## a-InGaZnO₄, O atom (bonded to 1 In, 1 Ga and 1 Zn; 3.03 Å from the defect) at an O vacancy holding one H (charge -1; as H on metal; the missing O was bonded to 2 In, 1 Ga and 1 Zn; nearest metals In at 2.1 Å, Ga at 2.1 Å, Zn at 2.2 Å, In at 2.3 Å and Zn at 3.3 Å)
LAK on r2SCAN geometries results
remark: such values missed their lab check; a learned potential made the glass; it may ionize in a larger cell; metals trap two of the electrons, and in HSE06 such forms are almost never as stable as charge +1
C_Q(¹⁷O): 4.07 MHz

## amorphous mixed oxide of indium, gallium and zinc in the atomic proportions 5:1:3, O atom (bonded to 3 In and 1 Zn; 2.83 Å from the defect) at interstitial H (charge +1; as a hydroxyl; nearest metals Zn at 2.3 Å, Zn at 2.6 Å, In at 2.6 Å, In at 2.6 Å and Ga at 2.8 Å)
r2SCAN meta-GGA results
remark: such values missed their lab check; a learned potential made the glass
C_Q(¹⁷O): -1.72 MHz
asymmetry parameter of the nuclear quadrupole interaction: 0.35

## amorphous mixed oxide of indium, gallium and zinc in the atomic proportions 10:1:1, O atom (bonded to 2 In, 1 Ga and 1 Zn; 2.44 Å from the defect) at interstitial H (charge -1; as H on metal; nearest metals Zn at 1.8 Å, In at 2.0 Å, In at 2.1 Å, Zn at 3.2 Å and In at 3.3 Å)
HSE06 on r2SCAN geometries results
remark: such values missed their lab check; a learned potential made the glass; usually not the lowest form at this charge; the sign means little, as η is near 1
C_Q(¹⁷O): -2.32 MHz

## amorphous mixed oxide of indium, gallium and zinc in the atomic proportions 1:1:2, O atom (bonded to 1 In and 3 Zn; 2.64 Å from the defect) at an O vacancy holding two H (charge +2; as one H on metal and a hydroxyl; the missing O was bonded to 2 In and 2 Zn; nearest metals In at 2.0 Å, Zn at 2.5 Å, In at 2.8 Å, Zn at 3.1 Å and Zn at 3.5 Å)
r2SCAN meta-GGA results
remark: such values missed their lab check; a learned potential made the glass
C_Q(¹⁷O): 2.62 MHz
asymmetry parameter of the nuclear quadrupole interaction: 0.38

## amorphous mixed oxide of indium, gallium and zinc in the atomic proportions 3:1:2, O atom (bonded to 2 In and 1 Ga; 3.72 Å from the defect) at interstitial H (charge -1; as H on metal; nearest metals Zn at 1.7 Å, In at 2.0 Å, Ga at 2.9 Å, Zn at 2.9 Å and Zn at 3.2 Å)
LAK on r2SCAN geometries results
remark: such values missed their lab check; a learned potential made the glass; usually not the lowest form at this charge
C_Q(¹⁷O): 4.67 MHz

## amorphous mixed oxide of indium, gallium and zinc in the atomic proportions 1:4:1, O atom (bonded to 1 In, 1 Ga and 1 Zn; 3.40 Å from the defect) at interstitial H (charge -1; as a hydroxyl; nearest metals Ga at 2.6 Å, In at 2.7 Å, In at 2.8 Å, In at 2.9 Å and Zn at 2.9 Å)
r2SCAN meta-GGA results
remark: such values missed their lab check; a learned potential made the glass; metals trap two of the electrons, and in HSE06 such forms are almost never as stable as charge +1; includes a lasting rearrangement of the glass
C_Q(¹⁷O): 2.46 MHz
asymmetry parameter of the nuclear quadrupole interaction: 0.48

## non-crystalline In-Ga oxide of metal composition In:Ga = 3:1, O atom (bonded to 2 In and 1 Ga at 2.03 to 2.08 Å), quenched structure 4, no defects
LAK on r2SCAN geometries results
remark: such values missed their lab check; a learned potential made the glass
C_Q(¹⁷O): 4.91 MHz

## amorphous In-Ga-Zn oxide (In:Ga:Zn = 4:2:3), O atom (bonded to 4 In; 4.00 Å from the defect) at an O vacancy holding two H (charge +2; as one H on metal and a hydroxyl; the missing O was bonded to 3 In and 1 Zn; nearest metals In at 2.0 Å, Zn at 2.1 Å, In at 2.3 Å, In at 2.7 Å and Ga at 3.1 Å)
HSE06 on r2SCAN geometries results
remark: such values missed their lab check; a learned potential made the glass
C_Q(¹⁷O): -3.63 MHz

## amorphous In-Ga-Zn oxide (In:Ga:Zn = 4:1:1), O atom (bonded to 2 In and 2 Ga; 3.29 Å from the defect) at interstitial H (charge -1; as H on metal; nearest metals In at 1.8 Å, In at 2.1 Å, Zn at 2.2 Å, Zn at 2.8 Å and Ga at 3.0 Å)
r2SCAN meta-GGA results
remark: such values missed their lab check; a learned potential made the glass; the structure isn't a minimum in HSE06; usually not the lowest form at this charge
C_Q(¹⁷O): -2.61 MHz
asymmetry parameter of the nuclear quadrupole interaction: 0.18

## amorphous mixed oxide of indium, gallium and zinc in the atomic proportions 2:1:1, O atom (bonded to 2 In, 1 Ga and 1 Zn; 2.76 Å from the defect) at interstitial H (charge -1; as H on metal; nearest metals In at 1.8 Å, In at 2.3 Å, Zn at 2.4 Å, Zn at 3.0 Å and Zn at 3.1 Å)
HSE06 on r2SCAN geometries results
remark: such values missed their lab check; a learned potential made the glass; usually not the lowest form at this charge
C_Q(¹⁷O): -3.33 MHz

## non-crystalline Ga-Zn oxide of metal composition Ga:Zn = 1:2, O atom (bonded to 1 Ga and 3 Zn at 1.85 to 2.06 Å), quenched structure 2, no defects
LAK on r2SCAN geometries results
remark: such values missed their lab check; a learned potential made the glass
C_Q(¹⁷O): -3.65 MHz

## amorphous mixed oxide of indium, gallium and zinc in the atomic proportions 5:1:6, O atom (neighbours Zn at 1.94 Å (which has 3 O), In at 2.09 Å (6 O), In at 2.16 Å (6 O); 3.1 Å from the defect) at an O vacancy (charge 0; the missing O was bonded to 1 In, 1 Ga and 1 Zn; nearest metals Zn at 1.5 Å, Ga at 1.7 Å, In at 2.7 Å, Zn at 3.2 Å and Zn at 3.4 Å)
LAK on r2SCAN geometries results
remark: such values missed their lab check; a learned potential made the glass; it may ionize in a larger cell
C_Q(¹⁷O): 3.67 MHz
asymmetry parameter of the nuclear quadrupole interaction: 0.51

## amorphous mixed oxide of indium, gallium and zinc in the atomic proportions 1:3:2, O atom (bonded to 2 Ga and 1 Zn; 3.12 Å from the defect) at an O vacancy (charge +2; the missing O was bonded to 1 In, 1 Ga and 2 Zn; nearest metals In at 2.4 Å, Zn at 2.5 Å, Zn at 2.8 Å, Ga at 3.0 Å and Ga at 3.3 Å)
HSE06 on r2SCAN geometries results
remark: such values missed their lab check; a learned potential made the glass
C_Q(¹⁷O): 4.96 MHz

## non-crystalline In-Zn oxide of metal composition In:Zn = 1:1, O atom (bonded to 3 In at 2.07 to 2.15 Å), quenched structure 3, no defects
r2SCAN meta-GGA results
remark: such values missed their lab check; a learned potential made the glass
C_Q(¹⁷O): 2.67 MHz
asymmetry parameter of the nuclear quadrupole interaction: 0.38

## amorphous mixed oxide of indium, gallium and zinc in the atomic proportions 1:3:6, O atom (bonded to 1 In and 2 Zn; to 1 In and 3 Zn without the defect; 3.35 Å from the defect) at an O vacancy (charge +2; the missing O was bonded to 1 Ga and 3 Zn; nearest metals Zn at 2.1 Å, Ga at 2.3 Å, Zn at 2.5 Å, Zn at 2.6 Å and Zn at 3.1 Å)
HSE06 on r2SCAN geometries results
remark: such values missed their lab check; a learned potential made the glass; includes a lasting rearrangement of the glass
C_Q(¹⁷O): 4.37 MHz

## non-crystalline In-Ga oxide of metal composition In:Ga = 1:1, O atom (bonded to 3 In and 1 Ga; 3.06 Å from the defect) at an O vacancy holding two H (charge +2; as one H on metal and a hydroxyl; the missing O was bonded to 1 In and 2 Ga; nearest metals Ga at 1.6 Å, In at 2.1 Å, Ga at 2.7 Å, Ga at 3.0 Å and In at 3.2 Å)
r2SCAN meta-GGA results
remark: such values missed their lab check; a learned potential made the glass
C_Q(¹⁷O): -4.05 MHz
asymmetry parameter of the nuclear quadrupole interaction: 0.28

## non-crystalline Ga-Zn oxide of metal composition Ga:Zn = 2:1, O atom (bonded to 2 Ga and 1 Zn; 3.22 Å from the defect) at an O vacancy holding one H (charge -1; as H on metal; the missing O was bonded to 2 Ga and 1 Zn; nearest metals Ga at 1.3 Å, Ga at 2.0 Å, Zn at 2.1 Å, Ga at 3.1 Å and Ga at 3.3 Å)
LAK on r2SCAN geometries results
remark: such values missed their lab check; a learned potential made the glass; metals trap two of the electrons, and in HSE06 such forms are almost never as stable as charge +1; the sign means little, as η is near 1
C_Q(¹⁷O): -4.36 MHz

## a-Ga₂O₃, O atom (bonded to 3 Ga at 1.87 to 1.93 Å) (the lower in coupling of 2 such), quenched structure 4, no defects
LAK on r2SCAN geometries results
remark: such values missed their lab check; a learned potential made the glass
C_Q(¹⁷O): 3.73 MHz

## amorphous In-Ga-Zn oxide (In:Ga:Zn = 1:1:4), O atom (bonded to 3 Zn; 3.73 Å from the defect) at an O vacancy holding one H (charge -1; as H on metal; the missing O was bonded to 4 Zn; nearest metals Zn at 1.1 Å, Zn at 1.6 Å, Zn at 2.2 Å, Zn at 3.2 Å and Zn at 3.3 Å)
LAK on r2SCAN geometries results
remark: such values missed their lab check; a learned potential made the glass; metals trap two of the electrons, and in HSE06 such forms are almost never as stable as charge +1; includes a lasting rearrangement of the glass
C_Q(¹⁷O): 3.94 MHz

## non-crystalline In-Ga oxide of metal composition In:Ga = 2:1, O atom (bonded to 2 In and 1 Ga at 1.84 to 2.08 Å), quenched structure 1, no defects
HSE06 on r2SCAN geometries results
remark: such values missed their lab check; a learned potential made the glass
C_Q(¹⁷O): 5.78 MHz